Calculated properties

Compound  Space group  System  Functional  Mean distance from Ag to its 8 nearest neighbours [Å]
Li2MgAg  Pmma  2 + 2 superlattice  PBE  2.857